With DFT-PBEsol, we obtain for the (100) face of NiCu (C2/m, No. 12) (4.0 Å thin film) a work function Φ of 5.12 eV.